SnSi2 (space group #191)
functional: PBEsol
electronic DOS in a window of about ±0.2 eV centered on the Fermi energy: 0.545 states/eV per atom
average vF: 11.10 10⁵ m/s
relative energy vs. the P-3m1 polymorph: 176.5 meV atom⁻¹

Cu4CoPtNi2 (space group P4mm)
functional: PBE
electronic DOS in a window of about ±0.2 eV centered on the Fermi energy: 1.056 states/eV per atom
spin polarization near EF: -59.03 %
maximum site-projected spin moment: 1.677 μB